* wurtzite AlN (P63mc), N on Al's site, charge +3, spin 1/2, about Cs symmetry, nucleus: Al with 4 N at 1.88 to 1.90 Å, 4.6 Å from the atom with the most spin, mean of 2 alike: r²SCAN on HSE06 geometries (remark: the isotropic part lacks core polarization) a$_{iso}$(²⁷Al) 6.29 MHz, b(²⁷Al) = (A$_∥$ − A$_{iso}$)/2 1.35 MHz
* theta-alumina (C2/m), H$_\text{i}$, charge 0, spin 1/2, about Cs symmetry, nucleus: Al with 6 O at 1.83 to 2.01 Å, 4.29 Å from the atom with the most spin: r²SCAN on HSE06 geometries (remark: this charge is never the stable one; the isotropic part lacks core polarization) a$_{iso}$(²⁷Al) 19.9 MHz, b(²⁷Al) = (A$_∥$ − A$_{iso}$)/2 1.47 MHz